Simulation summary

Calculations on a Ca(Mg) center in orthorhombic RhMg2Sr in Cmcm (1 in 16) with r2SCAN+SOC yield an electronic density of states near the Fermi level (within about 0.4 eV) of 0.493 states/eV per atom.
Calculations on a W(Zr) center in InZr2N MAX phase (1 in 16) with r2SCAN+SOC yield an electronic density of states near the Fermi level (within about 0.4 eV) of 0.402 states/eV per atom.
With r²SCAN, we obtain for cubic GaIr2Mn in Fm-3m an electronic density of states near the Fermi level (within about 0.4 eV) of 0.508 states/eV per atom, an electron spin polarization in an energy window around E_F of 83.31 % and a largest local spin magnetic moment μ_spin of 3.722 Bohr magnetons.
With GGA-PBEsol, we obtain for a v(Mn)[0] center in tetragonal Co2Fe5Mn in I4/mmm (32-atom cell) an electronic density of states near the Fermi level (within about 0.4 eV) of 0.955 states/eV per atom, an electron spin polarization in an energy window around E_F of 14.11 %, a total spin magnetic moment of the cell of 66.31 Bohr magnetons and a largest local spin magnetic moment μ_spin of 2.634 Bohr magnetons.
Calculations on a Zn(Ir) center in B2 AlIr in Pm-3m (1 in 16) with GGA-PBEsol yield an electronic density of states near the Fermi level (within about 0.4 eV) of 0.244 states/eV per atom.
Calculations on a neutral Se vacancy (site 7 of 7) in a sheet of Hf2Ti2Se7Te (36-atom cell) with r²SCAN yield an electronic density of states near the Fermi level (within about 0.4 eV) of 0.402 states/eV per atom.
Calculations on a neutral Te vacancy in La6Bi3SbTe2 in C2/m (36-atom cell) with r2SCAN+D3(BJ) yield an electronic density of states near the Fermi level (within about 0.4 eV) of 0.449 states/eV per atom.
With optPBE-vdW, we obtain for a P(C) center (next to 3 Ta and 3 Ti) in trigonal Ti2TaC3 in P-3m1 (1 in 12) an electronic density of states near the Fermi level (within about 0.4 eV) of 0.270 states/eV per atom.
Calculations on a v(C)[0] center in PbZr2C MAX phase (32-atom cell) with r2SCAN+SOC yield an electronic density of states near the Fermi level (within about 0.4 eV) of 0.479 states/eV per atom.
Calculations on hexagonal Ru2ZrBa3O9 in P6_3/mmc with HSE yield an electronic density of states near the Fermi level (within about 0.4 eV) of 0.328 states/eV per atom.
With HSE, we obtain for a neutral Pt-on-Ag antisite in PtAgCu6 in P4/mmm (32-atom cell) an electronic density of states near the Fermi level (within about 0.4 eV) of 0.189 states/eV per atom.
With HSE, we obtain for monoclinic WYO4 in C2/c an electronic density of states near the Fermi level (within about 0.4 eV) of 0.205 states/eV per atom.
Calculations on a v(Ag)[0] center in tetragonal Ag2La5Sb in I4/mcm (32-atom cell) with GGA-PBEsol yield an electronic density of states near the Fermi level (within about 0.4 eV) of 1.324 states/eV per atom.
With GGA-PBEsol, we obtain for LaPt4Ni in P-31m an electronic density of states near the Fermi level (within about 0.4 eV) of 0.752 states/eV per atom.
Calculations on hexagonal Nb2Se3Te in P-6m2 with MGGAC yield an electronic density of states near the Fermi level (within about 0.4 eV) of 0.756 states/eV per atom.
Calculations on monoclinic Pt7Rh2La3 in C2/m with GGA-PBEsol yield an electronic density of states near the Fermi level (within about 0.4 eV) of 0.748 states/eV per atom.